DFT results

Q: What does kinetic Monte Carlo on the mean of r²SCAN and BEEF-vdW give for O/Pd(111) after exposure to 30 L of O₂ at 200 K?
A: The O_ads coverage is 0.21 ML.

Task: estimate the kinetic Monte Carlo on r²SCAN (VASP, hop ceiling: 5, runs: 32) result for O/Mo(110) after exposure to 99 L of O₂ at 450 K.
Answer: O_ads coverage 0.76 ML

Task: estimate the kinetic Monte Carlo on the mean of r²SCAN and BEEF-vdW result for oxygen on a monolayer of Rh on Ir(111), after 10 L of O2 at 450 K.
Answer: O_ads coverage 0.41 ML

Task: estimate the kinetic Monte Carlo on the mean of r²SCAN and BEEF-vdW result for oxygen on Pt(111), after 3 L of O2 at 350 K (remark: a saddle wasn't confirmed).
Answer: O_ads coverage 0.00 ML